| crystal | experiment | theory | calculated bandgap [eV] |
|---|---|---|---|
| wurtzite-kesterite Cu2ZnSiS4 | Cu2ZnSiS4 (orthorhombic, wurtzite-derived, Pmn21): band gap 2.94 eV | DFT-HSE06 | 3.06 |
| eta-Ti3N2 | - | DFT-HSE06 | 0.00 |